{"compound": "monoclinic C4H3KN2O4", "space_group": "C2/c", "method": "r2SCAN+rVV10 shifted to the HSE06 gap", "absorption threshold for vertical transitions at α = 1 μm⁻¹ [eV]": 4.13, "calculated excess of the optical onset over the energy gap [eV]": 0.04, "absorption threshold for vertical transitions at α = 10 μm⁻¹ [eV]": 4.17, "α at 589 nm (direct transitions only) [per μm]": 0.00, "ideal PCE at 0.5 μm absorber thickness (direct transitions only) [%]": 0.0}
{"compound": "orthorhombic K4P2Se6·4H2O", "space_group": "Cmce", "method": "r2SCAN shifted to the HSE06 gap", "absorption threshold for vertical transitions at α = 1 μm⁻¹ [eV]": 3.36, "calculated excess of the optical onset over the energy gap [eV]": 0.37, "absorption threshold for vertical transitions at α = 10 μm⁻¹ [eV]": 3.87, "α at 589 nm (direct transitions only) [per μm]": 0.00, "ideal PCE at 0.5 μm absorber thickness (direct transitions only) [%]": 2.2}
{"compound": "monoclinic Ca(NH3)2Br2", "space_group": "C2/m", "method": "r2SCAN+rVV10 shifted to the HSE06 gap", "absorption threshold for vertical transitions at α = 1 μm⁻¹ [eV]": 5.78, "calculated excess of the optical onset over the energy gap [eV]": 0.06, "absorption threshold for vertical transitions at α = 10 μm⁻¹ [eV]": 6.61, "α at 589 nm (direct transitions only) [per μm]": 0.00, "ideal PCE at 0.5 μm absorber thickness (direct transitions only) [%]": 0.0}
{"compound": "monoclinic C5H2F4N2", "space_group": "P21/c", "method": "r2SCAN+rVV10 shifted to the HSE06 gap", "absorption threshold for vertical transitions at α = 1 μm⁻¹ [eV]": 4.93, "calculated excess of the optical onset over the energy gap [eV]": 0.00, "absorption threshold for vertical transitions at α = 10 μm⁻¹ [eV]": 4.94, "α at 589 nm (direct transitions only) [per μm]": 0.00, "ideal PCE at 0.5 μm absorber thickness (direct transitions only) [%]": 0.0}
{"compound": "monoclinic YSnF7", "space_group": "P21/c", "method": "r2SCAN shifted to the HSE06 gap", "absorption threshold for vertical transitions at α = 1 μm⁻¹ [eV]": 7.85, "calculated excess of the optical onset over the energy gap [eV]": 0.18, "absorption threshold for vertical transitions at α = 10 μm⁻¹ [eV]": 8.52, "α at 589 nm (direct transitions only) [per μm]": 0.00, "ideal PCE at 0.5 μm absorber thickness (direct transitions only) [%]": 0.0}
{"compound": "orthorhombic CsZnMoF6", "space_group": "Imma", "method": "r2SCAN+U shifted to the HSE06 gap", "absorption threshold for vertical transitions at α = 1 μm⁻¹ [eV]": 4.96, "calculated excess of the optical onset over the energy gap [eV]": 1.03, "absorption threshold for vertical transitions at α = 10 μm⁻¹ [eV]": 7.38, "α at 589 nm (direct transitions only) [per μm]": 0.00, "ideal PCE at 0.5 μm absorber thickness (direct transitions only) [%]": 0.0}
{"compound": "triclinic La3Y5O12", "space_group": "P1", "method": "r2SCAN shifted to the HSE06 gap", "absorption threshold for vertical transitions at α = 1 μm⁻¹ [eV]": 5.25, "calculated excess of the optical onset over the energy gap [eV]": 0.21, "absorption threshold for vertical transitions at α = 10 μm⁻¹ [eV]": 6.03, "α at 589 nm (direct transitions only) [per μm]": 0.00, "ideal PCE at 0.5 μm absorber thickness (direct transitions only) [%]": 0.0}
{"compound": "KNaPa2O6", "space_group": "R3", "method": "r2SCAN shifted to the HSE06 gap", "absorption threshold for vertical transitions at α = 1 μm⁻¹ [eV]": 5.50, "calculated excess of the optical onset over the energy gap [eV]": 0.45, "absorption threshold for vertical transitions at α = 10 μm⁻¹ [eV]": 5.86, "α at 589 nm (direct transitions only) [per μm]": 0.00, "ideal PCE at 0.5 μm absorber thickness (direct transitions only) [%]": 0.0}
{"compound": "orthorhombic TmAlS3", "space_group": "Ama2", "method": "r2SCAN+rVV10 shifted to the HSE06 gap", "remark": "4f levels left out", "absorption threshold for vertical transitions at α = 1 μm⁻¹ [eV]": 3.68, "calculated excess of the optical onset over the energy gap [eV]": 0.29, "absorption threshold for vertical transitions at α = 10 μm⁻¹ [eV]": 4.20, "α at 589 nm (direct transitions only) [per μm]": 0.00, "ideal PCE at 0.5 μm absorber thickness (direct transitions only) [%]": 0.8}
{"compound": "monoclinic C18H14O", "space_group": "P21", "method": "r2SCAN+rVV10 shifted to the HSE06 gap", "absorption threshold for vertical transitions at α = 1 μm⁻¹ [eV]": 3.54, "calculated excess of the optical onset over the energy gap [eV]": 0.23, "absorption threshold for vertical transitions at α = 10 μm⁻¹ [eV]": 3.54, "α at 589 nm (direct transitions only) [per μm]": 0.00, "ideal PCE at 0.5 μm absorber thickness (direct transitions only) [%]": 1.0}
{"compound": "SrNpTiO6", "space_group": "P-31c", "method": "r2SCAN shifted to the HSE06 gap", "absorption threshold for vertical transitions at α = 1 μm⁻¹ [eV]": 3.96, "calculated excess of the optical onset over the energy gap [eV]": 0.34, "absorption threshold for vertical transitions at α = 10 μm⁻¹ [eV]": 4.89, "α at 589 nm (direct transitions only) [per μm]": 0.00, "ideal PCE at 0.5 μm absorber thickness (direct transitions only) [%]": 0.1}
{"compound": "triclinic CuC4N10H10Br2", "space_group": "P-1", "method": "r2SCAN+rVV10 shifted to the HSE06 gap", "absorption threshold for vertical transitions at α = 1 μm⁻¹ [eV]": 3.21, "calculated excess of the optical onset over the energy gap [eV]": 0.19, "absorption threshold for vertical transitions at α = 10 μm⁻¹ [eV]": 4.42, "α at 589 nm (direct transitions only) [per μm]": 0.00, "ideal PCE at 0.5 μm absorber thickness (direct transitions only) [%]": 1.4}
{"compound": "C12H14N2O8S2", "space_group": "P21/c", "method": "r2SCAN+rVV10 shifted to the HSE06 gap", "absorption threshold for vertical transitions at α = 1 μm⁻¹ [eV]": 4.77, "calculated excess of the optical onset over the energy gap [eV]": 0.08, "absorption threshold for vertical transitions at α = 10 μm⁻¹ [eV]": 5.63, "α at 589 nm (direct transitions only) [per μm]": 0.00, "ideal PCE at 0.5 μm absorber thickness (direct transitions only) [%]": 0.0}
{"compound": "trigonal Cs2PbF6", "space_group": "P-3m1", "method": "r2SCAN shifted to the HSE06 gap", "absorption threshold for vertical transitions at α = 1 μm⁻¹ [eV]": 5.82, "calculated excess of the optical onset over the energy gap [eV]": 0.02, "absorption threshold for vertical transitions at α = 10 μm⁻¹ [eV]": 6.10, "α at 589 nm (direct transitions only) [per μm]": 0.00, "ideal PCE at 0.5 μm absorber thickness (direct transitions only) [%]": 0.0}
{"compound": "pseudowollastonite-type SrSiO3", "method": "r2SCAN shifted to the HSE06 gap", "absorption threshold for vertical transitions at α = 1 μm⁻¹ [eV]": 7.10, "calculated excess of the optical onset over the energy gap [eV]": 0.68, "absorption threshold for vertical transitions at α = 10 μm⁻¹ [eV]": 7.97, "α at 589 nm (direct transitions only) [per μm]": 0.00, "ideal PCE at 0.5 μm absorber thickness (direct transitions only) [%]": 0.0}
{"compound": "rhombohedral InZr2(PO4)3", "space_group": "R-3c", "method": "r2SCAN shifted to the HSE06 gap", "absorption threshold for vertical transitions at α = 1 μm⁻¹ [eV]": 5.19, "calculated excess of the optical onset over the energy gap [eV]": 0.04, "absorption threshold for vertical transitions at α = 10 μm⁻¹ [eV]": 5.29, "α at 589 nm (direct transitions only) [per μm]": 0.00, "ideal PCE at 0.5 μm absorber thickness (direct transitions only) [%]": 0.0}
{"compound": "orthorhombic Na5AuO2(CO3)", "space_group": "Pmm2", "method": "r2SCAN shifted to the HSE06 gap", "absorption threshold for vertical transitions at α = 1 μm⁻¹ [eV]": 3.48, "calculated excess of the optical onset over the energy gap [eV]": 0.34, "absorption threshold for vertical transitions at α = 10 μm⁻¹ [eV]": 5.15, "α at 589 nm (direct transitions only) [per μm]": 0.00, "ideal PCE at 0.5 μm absorber thickness (direct transitions only) [%]": 1.3}
{"compound": "triclinic Mn2PaNbO8", "space_group": "P1", "method": "r2SCAN+U shifted to the HSE06 gap", "absorption threshold for vertical transitions at α = 1 μm⁻¹ [eV]": 3.41, "calculated excess of the optical onset over the energy gap [eV]": 0.28, "absorption threshold for vertical transitions at α = 10 μm⁻¹ [eV]": 3.85, "α at 589 nm (direct transitions only) [per μm]": 0.00, "ideal PCE at 0.5 μm absorber thickness (direct transitions only) [%]": 1.6}
{"compound": "Cs2BaCl4", "space_group": "Pbam", "method": "r2SCAN+rVV10 shifted to the HSE06 gap", "absorption threshold for vertical transitions at α = 1 μm⁻¹ [eV]": 6.31, "calculated excess of the optical onset over the energy gap [eV]": 0.05, "absorption threshold for vertical transitions at α = 10 μm⁻¹ [eV]": 7.09, "α at 589 nm (direct transitions only) [per μm]": 0.00, "ideal PCE at 0.5 μm absorber thickness (direct transitions only) [%]": 0.0}
{"compound": "schafarzikite-type ZnSb2O4", "method": "r2SCAN shifted to the HSE06 gap", "absorption threshold for vertical transitions at α = 1 μm⁻¹ [eV]": 3.75, "calculated excess of the optical onset over the energy gap [eV]": 0.13, "absorption threshold for vertical transitions at α = 10 μm⁻¹ [eV]": 4.39, "α at 589 nm (direct transitions only) [per μm]": 0.00, "ideal PCE at 0.5 μm absorber thickness (direct transitions only) [%]": 0.4}
{"compound": "rhombohedral FeV6Sb3O24", "space_group": "R3", "method": "r2SCAN+U shifted to the HSE06 gap", "absorption threshold for vertical transitions at α = 1 μm⁻¹ [eV]": 3.90, "calculated excess of the optical onset over the energy gap [eV]": 0.18, "absorption threshold for vertical transitions at α = 10 μm⁻¹ [eV]": 4.40, "α at 589 nm (direct transitions only) [per μm]": 0.00, "ideal PCE at 0.5 μm absorber thickness (direct transitions only) [%]": 0.1}
{"compound": "triclinic C9H12N4O4S", "space_group": "P-1", "method": "r2SCAN+rVV10 shifted to the HSE06 gap", "absorption threshold for vertical transitions at α = 1 μm⁻¹ [eV]": 3.99, "calculated excess of the optical onset over the energy gap [eV]": 0.08, "absorption threshold for vertical transitions at α = 10 μm⁻¹ [eV]": 4.17, "α at 589 nm (direct transitions only) [per μm]": 0.00, "ideal PCE at 0.5 μm absorber thickness (direct transitions only) [%]": 0.0}
{"compound": "trigonal AlWReO8", "space_group": "P3m1", "method": "r2SCAN+rVV10 shifted to the HSE06 gap", "absorption threshold for vertical transitions at α = 1 μm⁻¹ [eV]": 4.62, "calculated excess of the optical onset over the energy gap [eV]": 0.06, "absorption threshold for vertical transitions at α = 10 μm⁻¹ [eV]": 5.01, "α at 589 nm (direct transitions only) [per μm]": 0.00, "ideal PCE at 0.5 μm absorber thickness (direct transitions only) [%]": 0.0}
{"compound": "monoclinic Rb3La2SmS6", "space_group": "C2/m", "method": "r2SCAN+rVV10 shifted to the HSE06 gap", "remark": "4f levels left out", "absorption threshold for vertical transitions at α = 1 μm⁻¹ [eV]": 3.67, "calculated excess of the optical onset over the energy gap [eV]": 0.30, "absorption threshold for vertical transitions at α = 10 μm⁻¹ [eV]": 3.79, "α at 589 nm (direct transitions only) [per μm]": 0.00, "ideal PCE at 0.5 μm absorber thickness (direct transitions only) [%]": 0.6}
{"compound": "orthorhombic Ba2ZnS3", "space_group": "Pnma", "method": "r2SCAN+rVV10 shifted to the HSE06 gap", "absorption threshold for vertical transitions at α = 1 μm⁻¹ [eV]": 3.33, "calculated excess of the optical onset over the energy gap [eV]": 0.42, "absorption threshold for vertical transitions at α = 10 μm⁻¹ [eV]": 4.35, "α at 589 nm (direct transitions only) [per μm]": 0.00, "ideal PCE at 0.5 μm absorber thickness (direct transitions only) [%]": 1.9}
{"compound": "tetragonal ordered Sr2CuW0.8Mo0.2O6", "space_group": "I4/m", "method": "r2SCAN shifted to the HSE06 gap", "absorption threshold for vertical transitions at α = 1 μm⁻¹ [eV]": 3.45, "calculated excess of the optical onset over the energy gap [eV]": 0.31, "absorption threshold for vertical transitions at α = 10 μm⁻¹ [eV]": 4.01, "α at 589 nm (direct transitions only) [per μm]": 0.00, "ideal PCE at 0.5 μm absorber thickness (direct transitions only) [%]": 1.4}
{"compound": "Cs3Bi2Br6Cl3", "space_group": "P-3m1", "method": "r2SCAN+rVV10 shifted to the HSE06 gap", "absorption threshold for vertical transitions at α = 1 μm⁻¹ [eV]": 3.39, "calculated excess of the optical onset over the energy gap [eV]": 0.07, "absorption threshold for vertical transitions at α = 10 μm⁻¹ [eV]": 3.77, "α at 589 nm (direct transitions only) [per μm]": 0.00, "ideal PCE at 0.5 μm absorber thickness (direct transitions only) [%]": 1.7}
{"compound": "orthorhombic Y2SiO5", "space_group": "Pnma", "method": "r2SCAN shifted to the HSE06 gap", "absorption threshold for vertical transitions at α = 1 μm⁻¹ [eV]": 6.49, "calculated excess of the optical onset over the energy gap [eV]": 0.42, "absorption threshold for vertical transitions at α = 10 μm⁻¹ [eV]": 7.33, "α at 589 nm (direct transitions only) [per μm]": 0.00, "ideal PCE at 0.5 μm absorber thickness (direct transitions only) [%]": 0.0}
{"compound": "Cs2TlSbF6", "space_group": "R3", "method": "r2SCAN shifted to the HSE06 gap", "absorption threshold for vertical transitions at α = 1 μm⁻¹ [eV]": 4.99, "calculated excess of the optical onset over the energy gap [eV]": 0.10, "absorption threshold for vertical transitions at α = 10 μm⁻¹ [eV]": 5.24, "α at 589 nm (direct transitions only) [per μm]": 0.00, "ideal PCE at 0.5 μm absorber thickness (direct transitions only) [%]": 0.0}
{"compound": "triclinic C16H18CdN12O2S2", "space_group": "P-1", "method": "r2SCAN+rVV10 shifted to the HSE06 gap", "absorption threshold for vertical transitions at α = 1 μm⁻¹ [eV]": 3.99, "calculated excess of the optical onset over the energy gap [eV]": 0.03, "absorption threshold for vertical transitions at α = 10 μm⁻¹ [eV]": 4.04, "α at 589 nm (direct transitions only) [per μm]": 0.00, "ideal PCE at 0.5 μm absorber thickness (direct transitions only) [%]": 0.0}
{"compound": "monoclinic RaC2O4·H2O", "space_group": "C2/m", "method": "r2SCAN shifted to the HSE06 gap", "absorption threshold for vertical transitions at α = 1 μm⁻¹ [eV]": 5.20, "calculated excess of the optical onset over the energy gap [eV]": 0.29, "absorption threshold for vertical transitions at α = 10 μm⁻¹ [eV]": 6.57, "α at 589 nm (direct transitions only) [per μm]": 0.00, "ideal PCE at 0.5 μm absorber thickness (direct transitions only) [%]": 0.0}
{"compound": "monoclinic C6H4CuN2O10", "space_group": "C2/c", "method": "r2SCAN+rVV10 shifted to the HSE06 gap", "absorption threshold for vertical transitions at α = 1 μm⁻¹ [eV]": 3.05, "calculated excess of the optical onset over the energy gap [eV]": 0.08, "absorption threshold for vertical transitions at α = 10 μm⁻¹ [eV]": 4.02, "α at 589 nm (direct transitions only) [per μm]": 0.00, "ideal PCE at 0.5 μm absorber thickness (direct transitions only) [%]": 3.0}